Computed values

HSE06 hybrid DFT run on quartz (silicon(IV) oxide) in P3_221, Sc substituting for Si (Sc_{Si}), charge +1, spin 1, about C1 symmetry, nucleus: O with 1 Si at 1.60 Å and 1 Sc at 1.90 Å, 2.75 Å from the atom with the most spin (remark: a lower, rearranged state exists) finished: PAW-sphere p spin population of the atom = 0.030 electrons